Calculated properties

formula; case; functional; remark; result
bimolecular gas-phase abstraction step SiCl3 + GaF3 → SiCl3F + GaF2; -; transition-state theory with Eckart tunneling on ωB97M-V//ωB97X-D3(BJ); overstated, as the saddle lies below the reactants; "log10 of the rate constant in cm³ molecule⁻¹ s⁻¹ (100 °C, high-pressure limit) -11.3; log10 of the rate constant in cm³ molecule⁻¹ s⁻¹ (200 °C, high-pressure limit) -12.0; log10 of the rate constant in cm³ molecule⁻¹ s⁻¹ (300 °C, high-pressure limit) -12.4; log10 of the rate constant in cm³ molecule⁻¹ s⁻¹ (400 °C, high-pressure limit) -12.7"
gas-phase abstraction Ni(EtCp)2 + CH3 → Ni(cyclo[C(CH2CH2)CHCHCHCH])(EtCp) + CH4; -; transition-state theory with Eckart tunneling on PW6B95-D3(BJ)//ωB97X-D3(BJ); "not checked against measurements; spin-contaminated"; "log10 of the rate constant in cm³ molecule⁻¹ s⁻¹ (100 °C, high-pressure limit) -19.3; log10 of the rate constant in cm³ molecule⁻¹ s⁻¹ (200 °C, high-pressure limit) -18.3; log10 of the rate constant in cm³ molecule⁻¹ s⁻¹ (300 °C, high-pressure limit) -17.6; log10 of the rate constant in cm³ molecule⁻¹ s⁻¹ (400 °C, high-pressure limit) -17.0"
gas-phase protolysis ScCp2Cl + HCOOH → Sc(HCOO)CpCl + CpH; -; transition-state theory with Eckart tunneling on PW6B95-D3(BJ)//ωB97X-D3(BJ); "the same calculation in ωB97M-V missed its lab check on rates; overstated, as the saddle lies below the reactants"; "log10 of the rate constant in cm³ molecule⁻¹ s⁻¹ (100 °C, high-pressure limit) -14.1; log10 of the rate constant in cm³ molecule⁻¹ s⁻¹ (200 °C, high-pressure limit) -14.4; log10 of the rate constant in cm³ molecule⁻¹ s⁻¹ (300 °C, high-pressure limit) -14.6; log10 of the rate constant in cm³ molecule⁻¹ s⁻¹ (400 °C, high-pressure limit) -14.6"
Nb(OH)2Cl3 + H2O → Nb(OH)3Cl2 + HCl (gas-phase protonolysis); -; transition-state theory with Eckart tunneling on r2SCAN-D4//ωB97X-D3(BJ); the same calculation in ωB97M-V missed its lab check on rates; "log10 of the rate constant in cm³ molecule⁻¹ s⁻¹ (100 °C, high-pressure limit) -13.2; log10 of the rate constant in cm³ molecule⁻¹ s⁻¹ (200 °C, high-pressure limit) -13.1; log10 of the rate constant in cm³ molecule⁻¹ s⁻¹ (300 °C, high-pressure limit) -13.1; log10 of the rate constant in cm³ molecule⁻¹ s⁻¹ (400 °C, high-pressure limit) -13.0"
bimolecular gas-phase abstraction step O + Nb(CH3O)5 → Nb(CH3O)4(HCHO) + OH; -; transition-state theory with Eckart tunneling on PBE0-D3(BJ)//ωB97X-D3(BJ); "not checked against measurements; overstated, as the saddle lies below the reactants"; "log10 of the rate constant in cm³ molecule⁻¹ s⁻¹ (100 °C, high-pressure limit) -9.3; log10 of the rate constant in cm³ molecule⁻¹ s⁻¹ (200 °C, high-pressure limit) -9.4; log10 of the rate constant in cm³ molecule⁻¹ s⁻¹ (300 °C, high-pressure limit) -9.7; log10 of the rate constant in cm³ molecule⁻¹ s⁻¹ (400 °C, high-pressure limit) -10.1"
gas-phase protolytic ligand exchange between Co(CH2CHCH2)(CO)3 and CH3CH(CH3)OH forming Co(CH3CH(CH3)O)(CO)3 and CH3CHCH2; -; transition-state theory with Eckart tunneling on PW6B95-D3(BJ)//ωB97X-D3(BJ); "the same calculation in ωB97M-V missed its lab check on rates; needs a change of spin, so may be far slower; another path, which needs no crossing of spins, may set the rate"; "log10 of the rate constant in cm³ molecule⁻¹ s⁻¹ (100 °C, triplet path, high-pressure limit) -27.5; log10 of the rate constant in cm³ molecule⁻¹ s⁻¹ (200 °C, triplet path, high-pressure limit) -24.6; log10 of the rate constant in cm³ molecule⁻¹ s⁻¹ (300 °C, triplet path, high-pressure limit) -22.8; log10 of the rate constant in cm³ molecule⁻¹ s⁻¹ (400 °C, triplet path, high-pressure limit) -21.4"
gas-phase insertion pathway from NiCl2 + SiF2 to Ni(SiClF2)Cl; -; transition-state theory with Eckart tunneling on ωB97M-V//ωB97X-D3(BJ); "this method missed its lab check on rates; in ωB97M-V at 300 °C it's limited by collisions, so only an upper bound; needs a change of spin, so may be far slower; overstated, as the saddle lies below the reactants; may be far slower at low pressure"; "log10 of the rate constant in cm³ molecule⁻¹ s⁻¹ (100 °C, triplet path, high-pressure limit) -9.5; log10 of the rate constant in cm³ molecule⁻¹ s⁻¹ (200 °C, triplet path, high-pressure limit) -9.4; log10 of the rate constant in cm³ molecule⁻¹ s⁻¹ (300 °C, triplet path, high-pressure limit) -9.4; log10 of the rate constant in cm³ molecule⁻¹ s⁻¹ (400 °C, triplet path, high-pressure limit) -9.4"
the gas-phase abstraction Ti(N(CH3)2)2Cl2 + H → Ti(N(CH3)2)2Cl + HCl; -; transition-state theory with Eckart tunneling on PBE0-D3(BJ)//ωB97X-D3(BJ); "not checked against measurements; a lower saddle may exist"; "log10 of the rate constant in cm³ molecule⁻¹ s⁻¹ (100 °C, high-pressure limit) -14.9; log10 of the rate constant in cm³ molecule⁻¹ s⁻¹ (200 °C, high-pressure limit) -14.1; log10 of the rate constant in cm³ molecule⁻¹ s⁻¹ (300 °C, high-pressure limit) -13.6; log10 of the rate constant in cm³ molecule⁻¹ s⁻¹ (400 °C, high-pressure limit) -13.2"
oxidative addition reaction Pt(CH3)2(CO)2 + HBr → PtH(CH3)2Br(CO)2 in the gas phase; -; transition-state theory with Eckart tunneling on PBE0-D3(BJ)//ωB97X-D3(BJ); "the same calculation in ωB97M-V missed its lab check on rates; may be far slower at low pressure"; "log10 of the rate constant in cm³ molecule⁻¹ s⁻¹ (100 °C, high-pressure limit) -27.3; log10 of the rate constant in cm³ molecule⁻¹ s⁻¹ (200 °C, high-pressure limit) -24.3; log10 of the rate constant in cm³ molecule⁻¹ s⁻¹ (300 °C, high-pressure limit) -22.3; log10 of the rate constant in cm³ molecule⁻¹ s⁻¹ (400 °C, high-pressure limit) -20.9"
the gas-phase protolysis SiF3I + HI → SiF2I2 + HF; -; transition-state theory with Eckart tunneling on r2SCAN-D4//ωB97X-D3(BJ); the same calculation in ωB97M-V missed its lab check on rates; "log10 of the rate constant in cm³ molecule⁻¹ s⁻¹ (100 °C, high-pressure limit) -36.5; log10 of the rate constant in cm³ molecule⁻¹ s⁻¹ (200 °C, high-pressure limit) -31.6; log10 of the rate constant in cm³ molecule⁻¹ s⁻¹ (300 °C, high-pressure limit) -28.3; log10 of the rate constant in cm³ molecule⁻¹ s⁻¹ (400 °C, high-pressure limit) -26.0"
gas-phase reaction between MoO2Br2 and HF yielding the addition product MoO(OH)Br2F; -; transition-state theory with Eckart tunneling on ωB97M-V//ωB97X-D3(BJ); "not checked against measurements; may be far slower at low pressure"; "log10 of the rate constant in cm³ molecule⁻¹ s⁻¹ (100 °C, high-pressure limit) -21.6; log10 of the rate constant in cm³ molecule⁻¹ s⁻¹ (200 °C, high-pressure limit) -19.9; log10 of the rate constant in cm³ molecule⁻¹ s⁻¹ (300 °C, high-pressure limit) -18.8; log10 of the rate constant in cm³ molecule⁻¹ s⁻¹ (400 °C, high-pressure limit) -17.9"
the gas-phase protolysis WO2ClF + HF → WO2F2 + HCl; -; transition-state theory with Eckart tunneling on r2SCAN-D4//ωB97X-D3(BJ); the same calculation in ωB97M-V missed its lab check on rates; "log10 of the rate constant in cm³ molecule⁻¹ s⁻¹ (100 °C, high-pressure limit) -15.8; log10 of the rate constant in cm³ molecule⁻¹ s⁻¹ (200 °C, high-pressure limit) -15.4; log10 of the rate constant in cm³ molecule⁻¹ s⁻¹ (300 °C, high-pressure limit) -15.1; log10 of the rate constant in cm³ molecule⁻¹ s⁻¹ (400 °C, high-pressure limit) -14.8"
gas-phase abstraction Ti(CH3)2Cp2 + Cl → Ti(CH2)(CH3)Cp2 + HCl; -; transition-state theory with Eckart tunneling on PBE0-D3(BJ)//ωB97X-D3(BJ); "not checked against measurements; in ωB97M-V at 300 °C it's limited by collisions, so only an upper bound; overstated, as the saddle lies below the reactants"; "log10 of the rate constant in cm³ molecule⁻¹ s⁻¹ (100 °C, high-pressure limit) -9.4; log10 of the rate constant in cm³ molecule⁻¹ s⁻¹ (200 °C, high-pressure limit) -9.3; log10 of the rate constant in cm³ molecule⁻¹ s⁻¹ (300 °C, high-pressure limit) -9.3; log10 of the rate constant in cm³ molecule⁻¹ s⁻¹ (400 °C, high-pressure limit) -9.3"
the gas-phase protolysis GeH3NH2 + NH3 → GeH2(NH2)2 + H2; -; transition-state theory with Eckart tunneling on CCSD(T)//ωB97X-D3(BJ); "the same calculation in ωB97M-V missed its lab check on rates; its basis overbinds saddles with such heavy atoms, so the barrier is probably too low"; "log10 of the rate constant in cm³ molecule⁻¹ s⁻¹ (100 °C, high-pressure limit) -39.6; log10 of the rate constant in cm³ molecule⁻¹ s⁻¹ (200 °C, high-pressure limit) -34.2; log10 of the rate constant in cm³ molecule⁻¹ s⁻¹ (300 °C, high-pressure limit) -30.6; log10 of the rate constant in cm³ molecule⁻¹ s⁻¹ (400 °C, high-pressure limit) -28.0"
bimolecular gas-phase abstraction step CH3 + Ti(CH3)Cl3 → CH3Cl + Ti(CH3)Cl2; -; transition-state theory with Eckart tunneling on ωB97M-V//ωB97X-D3(BJ); not checked against measurements; "log10 of the rate constant in cm³ molecule⁻¹ s⁻¹ (100 °C, high-pressure limit) -21.3; log10 of the rate constant in cm³ molecule⁻¹ s⁻¹ (200 °C, high-pressure limit) -19.4; log10 of the rate constant in cm³ molecule⁻¹ s⁻¹ (300 °C, high-pressure limit) -18.2; log10 of the rate constant in cm³ molecule⁻¹ s⁻¹ (400 °C, high-pressure limit) -17.3"
RuF5 + SiCl4 → RuClF4 + SiCl3F (gas-phase ligand exchange); -; transition-state theory with Eckart tunneling on r2SCAN-D4//ωB97X-D3(BJ); "not checked against measurements; overstated, as the saddle lies below the reactants"; "log10 of the rate constant in cm³ molecule⁻¹ s⁻¹ (100 °C, high-pressure limit) -10.2; log10 of the rate constant in cm³ molecule⁻¹ s⁻¹ (200 °C, high-pressure limit) -11.1; log10 of the rate constant in cm³ molecule⁻¹ s⁻¹ (300 °C, high-pressure limit) -11.8; log10 of the rate constant in cm³ molecule⁻¹ s⁻¹ (400 °C, high-pressure limit) -12.2"
RhCl(CO)2 + SiF4 → RhF(CO)2 + SiClF3 (gas-phase ligand exchange); -; transition-state theory with Eckart tunneling on CCSD(T)//ωB97X-D3(BJ); "not checked against measurements; in ωB97M-V at 300 °C it's limited by the products' separation, so only an upper bound; overstated, as the saddle lies below the reactants; its basis overbinds saddles with such heavy atoms, so the barrier is probably too low"; "log10 of the rate constant in cm³ molecule⁻¹ s⁻¹ (100 °C, high-pressure limit) -26.9; log10 of the rate constant in cm³ molecule⁻¹ s⁻¹ (200 °C, high-pressure limit) -23.0; log10 of the rate constant in cm³ molecule⁻¹ s⁻¹ (300 °C, high-pressure limit) -20.4; log10 of the rate constant in cm³ molecule⁻¹ s⁻¹ (400 °C, high-pressure limit) -18.6"
gas-phase protolysis TaH3Cp2 + N2H4 → TaH3(NH2NH)Cp + CpH; -; transition-state theory with Eckart tunneling on PBE0-D3(BJ)//ωB97X-D3(BJ); the same calculation in ωB97M-V missed its lab check on rates; "log10 of the rate constant in cm³ molecule⁻¹ s⁻¹ (100 °C, high-pressure limit) -32.5; log10 of the rate constant in cm³ molecule⁻¹ s⁻¹ (200 °C, high-pressure limit) -28.7; log10 of the rate constant in cm³ molecule⁻¹ s⁻¹ (300 °C, high-pressure limit) -26.2; log10 of the rate constant in cm³ molecule⁻¹ s⁻¹ (400 °C, high-pressure limit) -24.4"
the gas-phase protolysis WOF4 + HN(CH3)2 → WO(N(CH3)2)F3 + HF; -; transition-state theory with Eckart tunneling on ωB97M-V//ωB97X-D3(BJ); this method missed its lab check on rates; "log10 of the rate constant in cm³ molecule⁻¹ s⁻¹ (100 °C, high-pressure limit) -17.8; log10 of the rate constant in cm³ molecule⁻¹ s⁻¹ (200 °C, high-pressure limit) -16.9; log10 of the rate constant in cm³ molecule⁻¹ s⁻¹ (300 °C, high-pressure limit) -16.3; log10 of the rate constant in cm³ molecule⁻¹ s⁻¹ (400 °C, high-pressure limit) -15.9"
WOF4 + SiHCl3 → WO(SiCl3)F3 + HF (silylation, gas phase); -; transition-state theory with Eckart tunneling on PW6B95-D3(BJ)//ωB97X-D3(BJ) (ωB97X-V for some structures); not checked against measurements; "log10 of the rate constant in cm³ molecule⁻¹ s⁻¹ (100 °C, high-pressure limit) -42.7; log10 of the rate constant in cm³ molecule⁻¹ s⁻¹ (200 °C, high-pressure limit) -36.8; log10 of the rate constant in cm³ molecule⁻¹ s⁻¹ (300 °C, high-pressure limit) -33.0; log10 of the rate constant in cm³ molecule⁻¹ s⁻¹ (400 °C, high-pressure limit) -30.2"
Ni(CH2CHCH2)2 + SiCl(CH3)3 → Ni(CH2CHCH2)Cl + Si(CH2CHCH2)(CH3)3 (gas-phase ligand exchange); -; transition-state theory with Eckart tunneling on r2SCAN-D4//ωB97X-D3(BJ); not checked against measurements; "log10 of the rate constant in cm³ molecule⁻¹ s⁻¹ (100 °C, high-pressure limit) -29.7; log10 of the rate constant in cm³ molecule⁻¹ s⁻¹ (200 °C, high-pressure limit) -26.6; log10 of the rate constant in cm³ molecule⁻¹ s⁻¹ (300 °C, high-pressure limit) -24.6; log10 of the rate constant in cm³ molecule⁻¹ s⁻¹ (400 °C, high-pressure limit) -23.1"
the gas-phase protolysis SiHI2NH2 + NH3 → SiI2(NH2)2 + H2; -; transition-state theory with Eckart tunneling on r2SCAN-D4//ωB97X-D3(BJ); the same calculation in ωB97M-V missed its lab check on rates; "log10 of the rate constant in cm³ molecule⁻¹ s⁻¹ (100 °C, high-pressure limit) -29.4; log10 of the rate constant in cm³ molecule⁻¹ s⁻¹ (200 °C, high-pressure limit) -26.4; log10 of the rate constant in cm³ molecule⁻¹ s⁻¹ (300 °C, high-pressure limit) -24.3; log10 of the rate constant in cm³ molecule⁻¹ s⁻¹ (400 °C, high-pressure limit) -22.8"
the gas-phase reaction HfCpCl3 + SiCl(OSiH3)3 → HfCl4 + Si(OSiH3)3(cyclo[CHCHCHCHCH]); "second reactant: a molecular model of a chloride; surface modeled: silica"; transition-state theory with Eckart tunneling on r2SCAN-D4//ωB97X-D3(BJ); not checked against measurements; "log10 of the rate constant in cm³ molecule⁻¹ s⁻¹ (100 °C, high-pressure limit) -46.9; log10 of the rate constant in cm³ molecule⁻¹ s⁻¹ (200 °C, high-pressure limit) -40.7; log10 of the rate constant in cm³ molecule⁻¹ s⁻¹ (300 °C, high-pressure limit) -36.6; log10 of the rate constant in cm³ molecule⁻¹ s⁻¹ (400 °C, high-pressure limit) -33.7"
gas-phase OA reaction Ir(hfac)(CO)2 + CH4 ⟶ IrH(hfac)(CH3)(CO)2; hfac: hexafluoroacetylacetonate; transition-state theory with Eckart tunneling on PBE0-D3(BJ)//ωB97X-D3(BJ); "the same calculation in ωB97M-V missed its lab check on rates; may be far slower at low pressure"; "log10 of the rate constant in cm³ molecule⁻¹ s⁻¹ (100 °C, high-pressure limit) -32.8; log10 of the rate constant in cm³ molecule⁻¹ s⁻¹ (200 °C, high-pressure limit) -28.5; log10 of the rate constant in cm³ molecule⁻¹ s⁻¹ (300 °C, high-pressure limit) -25.6; log10 of the rate constant in cm³ molecule⁻¹ s⁻¹ (400 °C, high-pressure limit) -23.5"